First-principles data

Q: What does r2SCAN+rVV10 give for a tetragonal SrGa4 (101)/hexagonal Ta4AlC3 (0001) junction?
A: The ideal work of separation is 3.28 J/m2, the minimum interfacial distance is 2.58 Å and the work function difference (SrGa4 minus Ta4AlC3) is -0.712 eV.

Q: What does r2SCAN+rVV10 give for bilayer SnS2?
A: The normal traction–separation stiffness is 44.3 GPa/nm, the ks is 15.6 GPa/nm and the spacing between the closest atomic planes of the two layers is 3.05 Å.

Task: estimate the r2SCAN+rVV10 result for a cubic BaS (100)/cubic C (100) junction.
Answer: ideal work of separation 0.800 J/m2 and minimum interfacial distance 1.75 Å

Task: estimate the r²SCAN result for the Cd3Sr/amorphous SiO2 interface (remark: a learned potential made the glass).
Answer: Φm,eff 3.15 eV, vacuum work function of the electrode cleaved from the insulator 2.60 eV and unrelaxed Wad 1.36 J/m2

Q: What does r2SCAN+rVV10 give for a tetragonal Pb2ZrTiO6 (110) [perovskite (100)]/tetragonal BaTe3 (001) junction?
A: The ideal work of separation is 0.302 J/m2, the minimum interfacial distance is 3.19 Å and the interface dipole potential is 0.529 eV.

Q: What does r2SCAN+rVV10 give for a trigonal ZrTe2 (0001)/rhombohedral InSe (0001) junction (remark: this method failed a lab check: work of separation)?
A: The ideal work of separation is 0.291 J/m2.

Task: estimate the r2SCAN+rVV10 with HSE06 band edges result for Pnma CaMnO3(010) on C2/c BiVO4(010), fit 2.
Answer: valence band discontinuity ΔEv (positive if higher in CaMnO3) -0.270 eV and conduction band discontinuity ΔEc (positive if higher in CaMnO3) -1.50 eV

Task: estimate the r2SCAN+rVV10 with HSE06 band edges result for Fm-3m SrF2(111) on F-43m InP(111)A, fit 3.
Answer: valence band discontinuity ΔEv (positive if higher in SrF2) -5.29 eV and conduction band discontinuity ΔEc (positive if higher in SrF2) 2.40 eV
Experimentally, the interface of SrF2 with InP has a valence band offset of 6.4 eV (in size, (001) face, photoemission) and a conduction band offset of 3.46 eV (in size, (001) face, photoemission).

Q: What does r2SCAN+rVV10 with HSE06 band edges give for Pnma Ni2Si(001) on R-3m MgB9N(10-11) (remark: this method failed a lab check: a barrier's change between two metals on one substrate)?
A: The n-SBH is 1.08 eV and the p-SBH is 1.27 eV.

Q: What does r2SCAN+rVV10 give for Fd-3m ZrW2(110) on Fm-3m Al(110)?
A: The ideal work of separation is 4.38 J/m2, the minimum interfacial distance is 2.59 Å and the work function difference (ZrW2 minus Al) is -0.0483 eV.

Task: estimate the r2SCAN+rVV10 with HSE06 band edges result for hexagonal BaAgSb (0001) on top of hexagonal K3P (0001).
Answer: valence band discontinuity ΔEv (positive if higher in BaAgSb) 0.793 eV and conduction band discontinuity ΔEc (positive if higher in BaAgSb) 0.275 eV

Q: What does r2SCAN with HSE06 band edges give for the HfB2/GaP (001) interface (remark: this method failed a lab check: a barrier's change between two contacts on one III–V crystal; this method failed a lab check: a barrier's change between two nitrides or other such compounds on Si or Ge)?
A: The n-SBH is 0.999 eV and the p-SBH is 1.24 eV.